Relaxed structures from a DFT study of a Si vacancy near the interface of SiO2 on 4H-SiC(1-100)

They can include metastable forms and reference structures, such as a clean host or a free molecule. Learned potentials proposed many of the starting structures, and made any amorphous part.

A periodic cell (C80H4O69Si111, charge +1, net moment 1 μB), relaxed in r2SCAN:
264
Lattice="12.3112 0 0 0 10.0772 0 -0.1149 0.7693 25.09" pbc="T T T"
Si 7.633 5.169 0.202
Si 4.547 5.288 0.193
C 7.765 7.076 0.217
C 4.617 7.198 0.161
H 3.061 10.051 0.183
C 1.509 7.182 0.256
Si 10.769 5.151 0.358
Si 1.507 5.295 0.362
C 10.752 7.043 0.379
C 9.164 4.55 1.137
C 6.068 4.58 1.106
Si 3.072 7.782 1.127
Si 6.168 7.787 1.052
Si 0.003 2.655 1.16
Si 9.198 2.706 1.231
Si 3.073 2.786 1.232
C 0.008 4.542 1.196
Si 9.222 7.768 1.203
Si 12.293 7.767 1.189
C 12.244 9.646 1.195
C 3.06 9.65 1.206
C 6.17 9.659 1.184
C 9.197 9.663 1.18
Si 6.081 2.69 1.256
C 3.093 4.683 1.261
Si 1.508 0.202 2.042
C 1.541 2.093 2.041
Si 4.605 0.196 2.063
Si 7.676 0.193 2.096
Si 10.731 0.194 2.094
C 7.652 2.089 2.075
C 10.757 2.088 2.069
C 4.579 2.117 2.266
Si 9.182 5.223 2.913
Si 6.144 5.288 2.86
C 6.154 7.143 2.864
C 3.062 7.171 2.929
Si -0.011 5.21 2.955
Si 3.075 5.318 2.989
C 9.21 7.117 2.955
C 12.295 7.108 2.951
C 4.576 2.366 3.823
Si 1.588 2.706 3.809
Si 7.589 2.702 3.82
Si 10.749 2.708 3.829
C 7.607 4.598 3.809
C 10.733 4.596 3.822
Si 10.753 7.743 3.844
Si 1.511 7.765 3.837
Si 4.607 7.768 3.793
Si 7.677 7.754 3.826
C 1.509 9.647 3.823
C 4.6 9.614 3.815
C 1.562 4.601 3.859
C 7.67 9.636 3.852
C 10.74 9.635 3.854
C 3.232 2.092 4.601
C 5.933 2.092 4.593
Si -0.022 0.195 4.723
Si 3.068 0.175 4.694
Si 6.11 0.179 4.704
Si 9.204 0.193 4.737
C 0.01 2.095 4.701
C 9.172 2.092 4.707
Si 1.5 5.238 5.624
Si 7.658 5.24 5.586
Si 10.735 5.235 5.6
Si 4.569 5.29 5.588
C 1.511 7.129 5.61
C 4.596 7.147 5.573
C 7.668 7.127 5.591
C 10.746 7.125 5.611
Si 3.09 2.702 6.419
Si 6.073 2.701 6.404
C 6.093 4.595 6.406
Si -0.027 2.715 6.474
Si 9.2 2.714 6.48
C 3.061 4.598 6.457
C 9.197 4.604 6.473
C 12.268 4.604 6.493
Si 3.047 7.758 6.489
Si 6.141 7.76 6.478
Si 9.21 7.754 6.496
Si 12.277 7.754 6.508
C -0.03 9.64 6.494
C 3.048 9.639 6.475
C 6.128 9.64 6.476
C 9.212 9.641 6.501
C 1.523 2.09 7.313
C 4.587 2.081 7.327
C 7.634 2.091 7.305
C 10.749 2.098 7.378
Si 1.508 10.271 7.369
Si 4.588 10.264 7.358
Si 7.667 10.272 7.365
Si 10.75 10.275 7.395
Si 6.105 5.233 8.218
C 6.139 7.121 8.235
Si 3.058 5.232 8.278
Si 9.205 5.237 8.258
Si 12.259 5.235 8.28
C 3.06 7.122 8.263
C 9.208 7.129 8.265
C 12.271 7.126 8.286
Si 1.498 2.703 9.106
Si 4.59 2.709 9.079
Si 7.646 2.712 9.096
C 1.492 4.593 9.133
C 7.642 4.6 9.069
Si 4.619 7.739 9.143
C 1.501 9.638 9.148
C 4.594 9.621 9.118
C 7.675 9.642 9.135
Si 10.749 2.72 9.174
C 4.604 4.598 9.153
C 10.724 4.612 9.201
Si 1.509 7.751 9.155
Si 7.673 7.756 9.15
Si 10.728 7.756 9.187
C 10.755 9.645 9.17
C 3.051 2.053 9.907
C 6.105 2.076 9.95
C 9.185 2.086 9.994
Si 3.058 10.233 10.01
Si 6.126 10.269 9.994
Si 9.213 10.28 10.043
C -0.012 2.105 10.085
Si -0.024 10.277 10.083
Si 7.637 5.24 10.831
Si 1.483 5.24 10.916
C 1.516 7.132 10.929
C 4.662 7.118 10.922
C 7.676 7.138 10.928
Si 4.645 5.226 10.979
Si 10.717 5.263 11.014
C 10.709 7.156 10.99
Si 3.033 2.703 11.61
Si 6.063 2.68 11.71
C 3.033 4.592 11.738
Si 9.202 2.689 11.776
C 6.203 4.554 11.845
C 9.116 4.566 11.755
Si 3.109 7.703 11.774
Si -0.034 7.768 11.812
Si 6.171 7.807 11.83
C 3.072 9.574 11.79
C 6.135 9.68 11.758
C 9.218 9.7 11.832
Si -0.015 2.759 11.916
C -0.048 4.654 11.924
Si 9.172 7.822 11.875
C -0.021 9.632 11.879
C 1.608 2.051 12.643
C 4.512 2.094 12.587
C 7.601 2.12 12.62
C 10.73 2.093 12.695
Si 1.567 10.223 12.692
Si 4.59 10.28 12.653
Si 7.646 10.332 12.673
Si 10.759 10.297 12.793
O 8.694 4.953 13.124
O 3.285 6.931 13.225
O 12.231 7.106 13.312
Si 7.154 4.456 13.515
Si 2.992 5.339 13.451
O 6.38 7.497 13.455
O 8.969 7.567 13.504
Si 0.078 5.509 13.625
H 10.659 2.494 13.717
O 2.116 2.531 13.941
O 7.311 2.842 13.872
Si 3.761 2.777 14.128
H 4.626 9.82 14.056
O 1.565 5.253 14.19
O 1.731 9.709 14.218
O 7.605 9.723 14.186
O 4.006 4.404 14.32
Si 7.651 8.092 14.338
O 10.824 9.839 14.365
O 11.396 5.09 14.825
O 6.649 5.131 14.855
O 4.188 2.073 15.489
O 2.794 7.727 15.745
Si 1.764 8.988 15.666
O 7.645 7.81 15.929
Si 11.189 9.408 15.895
O 0.236 8.513 15.951
Si 11.357 4.678 16.394
Si 6.12 5.152 16.382
O 11.044 3.09 16.469
O 5.08 6.395 16.465
O 9.952 8.668 16.595
O 11.524 0.606 16.813
Si 3.989 7.511 16.837
O 2.286 10.088 16.75
Si 4.208 2.827 16.925
O 5.505 3.766 16.945
O 2.974 3.856 17.12
O 10.146 5.445 17.121
O 4.628 9.01 17.1
O 0.471 4.921 17.168
Si 8.504 8.346 17.239
O 7.441 5.253 17.259
Si 11.716 2.024 17.485
O 0.955 2.41 17.736
Si 3.593 10.137 17.724
O 4.188 1.556 17.936
Si 1.553 3.914 17.868
Si 8.806 5.527 18.026
O 7.778 9.636 17.96
O 3.254 7.088 18.226
O 8.671 7.139 18.347
O 11.048 2.136 18.948
O 8.886 4.369 19.181
O 3.187 9.582 19.196
O 1.834 4.303 19.415
Si 8.025 10.196 19.497
Si 3.332 8.003 19.564
O 9.598 9.773 19.618
O 7.901 1.777 19.796
O 4.811 7.762 20.167
Si 8.567 3.24 20.335
O 11.69 8.125 20.38
Si 11.289 2.144 20.55
O 2.084 7.597 20.485
O 7.02 9.304 20.47
Si 10.672 9.355 20.747
Si 1.228 4.301 20.913
O 9.915 2.782 21.118
O 0.215 3.049 21.053
O 0.419 5.704 21.107
Si 0.617 7.315 21.09
Si 6.113 8.064 21.068
O 11.536 10.697 21.06
O 6.932 6.668 21.265
O 7.787 4.163 21.47
O 9.661 8.969 21.947
O 2.448 4.091 22.011
Si 7.789 5.633 22.184
O 9.227 6.411 22.403
O 5.506 8.363 22.538
O 0.627 7.861 22.604
Si 9.367 7.894 23.079
O 2.938 8.961 23.124
Si 2.784 4.465 23.547
Si 1.409 8.781 23.649
Si 4.478 8.939 23.611
O 7.28 5.46 23.742
O 0.764 10.291 23.691
O 4.119 5.407 23.791
O 4.945 10.509 23.766
O 10.487 0.885 23.897
O 7.61 0.96 23.889
O 7.995 8.263 23.923
O 1.506 5.38 23.981
H 10.721 5.487 24.044
O 10.648 8.136 24.055
Si 11.983 1.04 24.561
Si 6.136 1.142 24.593
Si 9.06 1.226 24.602
O 2.947 3.256 24.674
O -0.071 2.658 24.771
O 9.083 2.849 24.818
O 5.844 2.732 24.868

A periodic cell (C80H4O69Si111, charge +2), relaxed in r2SCAN:
264
Lattice="12.3112 0 0 0 10.0772 0 -0.1149 0.7693 25.09" pbc="T T T"
Si 7.635 5.171 0.189
Si 4.547 5.286 0.183
C 7.765 7.08 0.214
C 4.617 7.197 0.158
H 3.069 10.054 0.178
Si 10.769 5.155 0.347
Si 1.502 5.297 0.349
C 1.511 7.185 0.252
C 10.752 7.045 0.374
Si 6.167 7.783 1.046
Si -0.005 2.658 1.148
C 6.067 4.577 1.103
C 9.164 4.553 1.132
Si 3.074 7.779 1.118
Si 9.205 2.711 1.22
Si 3.049 2.791 1.222
C 0.007 4.545 1.192
Si 9.223 7.769 1.198
Si 12.293 7.768 1.182
C 12.244 9.646 1.189
C 3.063 9.66 1.204
C 6.169 9.666 1.186
C 9.197 9.664 1.175
Si 6.101 2.694 1.255
C 3.091 4.68 1.255
Si 1.5 0.203 2.033
C 1.533 2.092 2.033
Si 4.609 0.166 2.065
Si 7.683 0.193 2.09
Si 10.732 0.195 2.089
C 7.659 2.088 2.068
C 10.757 2.09 2.065
C 4.581 2.143 2.303
Si 6.161 5.286 2.848
Si 9.186 5.225 2.908
C 6.155 7.139 2.861
C 12.296 7.112 2.949
C 3.062 7.168 2.925
Si 12.296 5.212 2.95
Si 3.053 5.317 2.973
C 9.21 7.121 2.955
C 4.576 2.274 3.818
Si 1.575 2.708 3.791
Si 7.602 2.704 3.805
Si 10.75 2.712 3.823
C 7.609 4.595 3.809
C 10.734 4.599 3.82
Si 4.609 7.745 3.792
Si 10.754 7.745 3.845
Si 1.51 7.763 3.838
Si 7.679 7.753 3.828
C 4.601 9.598 3.815
C 1.513 9.656 3.82
C 1.561 4.598 3.858
C 7.668 9.645 3.85
C 10.741 9.637 3.85
C 3.264 2.116 4.579
C 5.901 2.113 4.575
Si 3.071 0.147 4.693
Si 6.109 0.152 4.706
Si 9.209 0.194 4.74
Si 12.286 0.197 4.726
C 0.014 2.096 4.698
C 9.17 2.093 4.705
Si 1.498 5.239 5.626
Si 7.663 5.24 5.589
Si 10.736 5.238 5.601
Si 4.572 5.291 5.621
C 1.512 7.13 5.608
C 4.598 7.143 5.573
C 7.668 7.128 5.59
C 10.747 7.127 5.609
Si 3.097 2.703 6.441
Si 6.067 2.701 6.425
C 6.098 4.591 6.409
Si -0.027 2.719 6.475
Si 9.202 2.718 6.482
C 3.059 4.595 6.458
C 9.198 4.606 6.473
C 12.269 4.607 6.492
Si 3.045 7.756 6.492
Si 6.145 7.758 6.482
Si 9.214 7.755 6.5
Si 12.276 7.754 6.513
C -0.029 9.641 6.492
C 3.051 9.648 6.472
C 6.128 9.648 6.474
C 9.213 9.642 6.499
C 1.527 2.091 7.308
C 4.588 2.08 7.337
C 7.633 2.091 7.3
C 10.75 2.099 7.375
Si 1.504 10.273 7.375
Si 4.589 10.264 7.37
Si 7.673 10.274 7.37
Si 10.751 10.277 7.399
Si 6.109 5.235 8.231
C 6.14 7.124 8.233
Si 3.057 5.234 8.29
Si 9.207 5.239 8.263
Si 12.259 5.237 8.285
C -0.039 7.128 8.285
C 3.06 7.126 8.261
C 9.21 7.13 8.264
Si 1.499 2.705 9.113
Si 4.591 2.712 9.095
Si 7.647 2.714 9.103
C 1.492 4.595 9.134
C 7.645 4.601 9.071
Si 4.62 7.74 9.149
C 1.503 9.641 9.146
C 4.594 9.622 9.12
C 7.676 9.644 9.134
Si 10.75 2.723 9.177
C 4.604 4.601 9.155
C 10.725 4.614 9.2
Si 1.508 7.753 9.16
Si 7.676 7.758 9.155
Si 10.729 7.758 9.192
C 10.756 9.647 9.17
C 3.051 2.055 9.91
C 6.107 2.077 9.953
C 9.187 2.088 9.992
Si 3.058 10.235 10.017
Si 6.128 10.271 10.001
Si 9.215 10.281 10.047
C -0.011 2.107 10.084
Si -0.024 10.279 10.088
Si 7.638 5.243 10.838
Si 1.483 5.243 10.924
C 1.517 7.134 10.928
C 4.663 7.12 10.923
C 7.677 7.14 10.927
Si 4.646 5.228 10.989
Si 10.718 5.265 11.02
C 10.71 7.158 10.99
Si 3.034 2.705 11.618
Si 6.064 2.682 11.718
C 3.033 4.595 11.74
Si 9.204 2.691 11.78
C 6.204 4.556 11.847
C 9.117 4.567 11.757
Si 3.109 7.706 11.779
Si -0.033 7.771 11.816
Si 6.172 7.809 11.834
C 3.073 9.576 11.79
C 6.136 9.682 11.759
C 9.219 9.701 11.832
Si -0.014 2.762 11.922
C -0.047 4.657 11.925
Si 9.173 7.824 11.878
C -0.02 9.634 11.879
C 1.608 2.052 12.647
C 4.513 2.095 12.59
C 7.604 2.121 12.622
C 10.731 2.094 12.696
Si 1.568 10.224 12.699
Si 4.591 10.282 12.658
Si 7.648 10.333 12.677
Si 10.76 10.298 12.798
O 8.695 4.955 13.124
O 3.288 6.932 13.225
O 12.231 7.108 13.312
Si 7.157 4.457 13.523
Si 2.993 5.342 13.458
O 6.38 7.497 13.454
O 8.968 7.566 13.503
Si 0.076 5.513 13.632
H 10.658 2.497 13.718
O 2.118 2.534 13.942
O 7.313 2.843 13.872
Si 3.763 2.778 14.135
H 4.628 9.818 14.059
O 1.564 5.255 14.191
O 1.734 9.704 14.218
O 7.605 9.721 14.186
O 4.008 4.405 14.32
Si 7.65 8.091 14.342
O 10.824 9.836 14.364
O 11.391 5.091 14.824
O 6.644 5.132 14.856
O 4.195 2.072 15.492
O 2.796 7.724 15.746
Si 1.765 8.985 15.671
O 7.643 7.807 15.93
O 0.235 8.512 15.95
Si 11.188 9.405 15.898
Si 11.356 4.678 16.396
Si 6.121 5.151 16.389
O 11.04 3.091 16.467
O 5.082 6.394 16.469
O 9.95 8.663 16.592
O 11.519 0.604 16.813
Si 3.989 7.509 16.841
O 2.287 10.087 16.751
Si 4.212 2.825 16.931
O 5.507 3.765 16.95
O 2.975 3.852 17.117
O 10.152 5.45 17.128
O 4.628 9.007 17.105
O 0.474 4.92 17.161
Si 8.502 8.344 17.24
O 7.449 5.248 17.254
Si 11.713 2.024 17.483
O 0.953 2.408 17.732
Si 3.593 10.135 17.727
O 4.189 1.554 17.939
Si 1.552 3.91 17.862
Si 8.809 5.528 18.028
O 7.775 9.637 17.954
O 3.253 7.084 18.23
O 8.667 7.14 18.35
O 11.046 2.137 18.947
O 8.888 4.373 19.187
O 3.184 9.58 19.199
O 1.829 4.299 19.411
Si 8.022 10.199 19.488
Si 3.326 8.002 19.564
O 9.594 9.773 19.614
O 7.899 1.778 19.792
O 4.8 7.759 20.183
Si 8.568 3.238 20.331
O 11.68 8.118 20.383
Si 11.286 2.14 20.547
O 2.078 7.596 20.487
O 7.017 9.306 20.465
Si 10.668 9.355 20.74
Si 1.223 4.294 20.905
O 9.911 2.776 21.121
O 0.212 3.043 21.059
O 0.418 5.697 21.113
Si 0.611 7.308 21.084
Si 6.114 8.066 21.06
O 11.534 10.693 21.061
O 6.934 6.671 21.264
O 7.787 4.159 21.472
O 9.656 8.973 21.946
O 2.447 4.082 22.006
Si 7.788 5.63 22.174
O 9.224 6.409 22.415
O 5.523 8.369 22.542
O 0.621 7.853 22.604
Si 9.366 7.897 23.073
O 2.939 8.956 23.12
Si 2.784 4.459 23.534
Si 1.407 8.779 23.634
Si 4.48 8.937 23.597
O 7.272 5.46 23.738
O 0.769 10.292 23.689
O 4.119 5.4 23.789
O 4.933 10.511 23.774
O 10.485 0.885 23.894
O 7.602 0.967 23.892
O 7.997 8.272 23.928
O 1.507 5.372 23.978
H 10.725 5.485 24.037
O 10.646 8.141 24.053
Si 11.983 1.041 24.548
Si 6.128 1.145 24.586
Si 9.059 1.228 24.592
O 2.95 3.252 24.676
O -0.072 2.659 24.765
O 9.082 2.851 24.811
O 5.822 2.731 24.881

A periodic cell (C80H4O69Si111, charge +2), relaxed in r2SCAN:
264
Lattice="12.3112 0 0 0 10.0772 0 -0.1149 0.7693 25.09" pbc="T T T"
C 4.614 7.161 0.146
H 3.019 9.969 0.131
Si 7.629 5.133 0.181
Si 4.538 5.258 0.154
C 7.765 7.048 0.213
C 1.505 7.16 0.244
Si 10.759 5.132 0.347
Si 1.486 5.271 0.311
C 10.749 7.026 0.378
Si 3.022 2.764 1.03
Si 6.086 2.649 1.078
C 6.05 4.524 1.068
C 9.155 4.531 1.136
Si 3.074 7.718 1.125
Si 6.164 7.723 1.051
C 6.19 9.632 1.133
Si 0.002 2.646 1.154
Si 9.181 2.693 1.226
C 0.005 4.526 1.184
C 3.074 4.63 1.195
Si 9.22 7.747 1.204
Si 12.292 7.75 1.186
C 3.051 9.618 1.171
C 9.198 9.647 1.177
C 12.251 9.632 1.193
Si 4.619 0.131 1.96
Si 1.512 0.177 2.039
C 1.597 2.071 2.029
Si 7.673 0.173 2.087
Si 10.735 0.176 2.094
C 7.58 2.07 2.074
C 10.753 2.074 2.069
Si 6.114 5.141 2.905
Si 9.192 5.219 2.92
C 3.083 7.086 2.922
C 6.138 7.066 2.86
Si 3.062 5.174 2.976
Si 12.29 5.208 2.954
C -0.009 7.111 2.951
C 9.209 7.118 2.959
Si 1.59 2.74 3.808
Si 7.601 2.739 3.827
Si 10.754 2.709 3.83
C 1.517 4.603 3.85
C 7.657 4.601 3.81
C 10.736 4.596 3.818
Si 1.538 7.744 3.835
Si 4.614 7.734 3.768
Si 7.659 7.733 3.824
Si 10.757 7.741 3.847
C 7.646 9.649 3.849
C 1.543 9.661 3.823
C 4.605 9.66 3.753
C 4.593 4.357 3.871
C 10.745 9.632 3.854
C 4.594 2.867 4.258
C 3.282 2.192 4.628
C 5.905 2.194 4.633
Si -0.011 0.191 4.724
Si 3.111 0.222 4.689
Si 6.082 0.225 4.701
Si 9.203 0.188 4.736
C 0.026 2.09 4.694
C 9.168 2.088 4.704
Si 1.507 5.243 5.632
Si 4.594 5.232 5.64
Si 7.672 5.243 5.602
Si 10.743 5.238 5.604
C 1.521 7.133 5.61
C 4.605 7.127 5.553
C 7.672 7.13 5.594
C 10.753 7.126 5.612
Si -0.023 2.722 6.479
Si 3.074 2.747 6.523
Si 6.11 2.747 6.516
Si 9.213 2.721 6.488
C 3.057 4.618 6.512
C 6.129 4.615 6.482
C 9.21 4.607 6.484
C 12.276 4.608 6.498
Si -0.027 7.755 6.513
Si 3.063 7.759 6.485
Si 6.142 7.761 6.477
Si 9.216 7.756 6.501
C -0.019 9.642 6.492
C 9.215 9.644 6.499
C 3.069 9.659 6.46
C 6.123 9.66 6.464
C 1.517 2.092 7.334
C 7.659 2.092 7.333
C 4.595 2.095 7.353
C 10.757 2.101 7.379
Si 1.517 10.272 7.374
Si 4.595 10.274 7.377
Si 7.674 10.273 7.372
Si 10.757 10.278 7.398
C 6.145 7.141 8.242
Si 9.214 5.244 8.275
Si 12.265 5.242 8.294
Si 3.056 5.25 8.312
Si 6.129 5.253 8.264
C -0.032 7.134 8.288
C 3.069 7.142 8.267
C 9.214 7.136 8.268
Si 1.498 2.716 9.137
Si 4.598 2.726 9.119
Si 7.663 2.726 9.134
C 7.66 4.611 9.103
C 1.51 9.648 9.149
C 4.6 9.634 9.129
C 7.68 9.652 9.139
Si 10.757 2.729 9.186
C 1.494 4.605 9.154
C 4.612 4.614 9.177
C 10.732 4.619 9.21
Si 1.516 7.761 9.163
Si 4.626 7.752 9.158
Si 7.681 7.766 9.161
Si 10.735 7.763 9.194
C 10.761 9.652 9.171
C 3.054 2.064 9.923
C 6.116 2.087 9.969
C 9.2 2.094 10.011
Si 3.063 10.243 10.024
Si 6.134 10.279 10.009
C -0.009 2.112 10.098
Si -0.019 10.285 10.089
Si 9.22 10.287 10.051
Si 1.486 5.251 10.935
Si 7.65 5.251 10.861
C 1.523 7.142 10.933
C 4.667 7.129 10.934
C 7.682 7.149 10.936
Si 4.651 5.238 11.007
Si 10.723 5.272 11.03
C 10.715 7.165 10.994
Si 3.037 2.715 11.63
Si 6.071 2.691 11.734
Si 9.213 2.699 11.799
C 3.036 4.603 11.754
C 9.126 4.575 11.78
Si 3.112 7.713 11.788
Si -0.028 7.779 11.818
Si 6.177 7.816 11.841
C 3.076 9.583 11.799
C 6.141 9.689 11.768
C 9.223 9.708 11.835
Si -0.011 2.77 11.934
C 6.211 4.564 11.867
C -0.042 4.664 11.931
Si 9.178 7.831 11.883
C -0.015 9.641 11.879
C 4.517 2.102 12.598
C 7.61 2.127 12.637
C 1.612 2.061 12.656
C 10.738 2.098 12.712
Si 1.569 10.233 12.702
Si 4.595 10.289 12.666
Si 7.653 10.339 12.685
Si 10.764 10.302 12.797
O 8.704 4.956 13.15
O 3.285 6.938 13.235
O 12.239 7.117 13.314
Si 7.163 4.461 13.542
Si 2.989 5.348 13.471
O 6.383 7.5 13.462
O 8.973 7.57 13.508
Si 0.075 5.52 13.629
H 10.668 2.493 13.736
O 7.317 2.845 13.889
O 2.122 2.539 13.953
Si 3.767 2.783 14.142
H 4.63 9.824 14.066
O 1.559 5.259 14.203
O 1.724 9.719 14.225
O 7.612 9.723 14.194
O 4.009 4.411 14.331
Si 7.654 8.093 14.347
O 10.817 9.826 14.359
O 11.361 5.091 14.794
O 6.654 5.132 14.88
O 4.205 2.07 15.493
O 2.786 7.738 15.741
Si 1.752 8.995 15.673
O 7.64 7.805 15.935
Si 11.178 9.404 15.892
O 0.226 8.512 15.952
Si 11.314 4.683 16.363
Si 6.102 5.162 16.4
O 10.999 3.096 16.451
O 5.065 6.409 16.458
O 9.944 8.667 16.596
O 11.505 0.612 16.793
Si 3.978 7.524 16.835
O 2.267 10.092 16.762
Si 4.194 2.833 16.926
O 5.483 3.779 16.964
O 2.949 3.857 17.069
O 0.439 4.934 17.108
O 10.108 5.455 17.092
O 4.613 9.023 17.105
Si 8.498 8.346 17.243
O 7.405 5.273 17.298
Si 11.686 2.032 17.46
O 0.924 2.426 17.695
Si 3.576 10.147 17.732
Si 1.522 3.929 17.801
O 4.158 1.571 17.946
Si 8.791 5.536 18.028
O 7.765 9.636 17.957
O 3.238 7.095 18.22
O 8.671 7.148 18.359
O 11.028 2.131 18.929
O 8.891 4.372 19.177
O 3.178 9.586 19.206
O 1.791 4.345 19.341
Si 8.006 10.201 19.489
Si 3.32 8.005 19.558
O 9.579 9.787 19.625
O 7.882 1.78 19.786
O 4.798 7.752 20.165
Si 8.56 3.236 20.317
O 11.676 8.148 20.359
Si 11.278 2.148 20.527
O 2.075 7.596 20.485
O 7.005 9.304 20.469
Si 10.659 9.371 20.741
Si 1.187 4.333 20.83
O 0.205 3.065 21.013
Si 6.113 8.046 21.044
O 9.904 2.777 21.108
O 0.369 5.721 21.061
Si 0.595 7.327 21.061
O 11.527 10.709 21.06
O 6.946 6.658 21.232
O 7.779 4.15 21.46
O 2.44 4.155 21.897
O 9.662 8.97 21.954
Si 7.793 5.622 22.155
O 9.231 6.4 22.393
O 5.519 8.301 22.534
O 0.601 7.861 22.586
Si 9.369 7.88 23.068
O 2.939 8.919 23.11
Si 2.751 4.507 23.427
Si 1.405 8.759 23.627
Si 4.479 8.884 23.584
O 4.104 5.396 23.745
O 7.282 5.447 23.719
O 0.789 10.282 23.696
O 4.955 10.456 23.729
O 7.659 0.881 23.838
O 10.51 0.879 23.897
O 1.475 5.399 23.911
O 7.992 8.226 23.927
H 10.708 5.471 24.033
O 10.643 8.126 24.058
Si 6.181 1.069 24.507
O 2.861 3.233 24.503
Si 12.003 1.026 24.557
Si 9.078 1.195 24.59
O 5.931 2.685 24.711
O -0.057 2.647 24.776
O 9.05 2.817 24.823
